| Compound | Symmetry | Method | Remark | Energy per atom referenced to the Fd-3m atomic arrangement [meV/atom] |
|---|---|---|---|---|
| orthorhombic NaTl (sodium thallide) | Cmmm, #65 | PBE+D3 | doubtful: it includes the strain energy of another functional's geometry | 46.92 |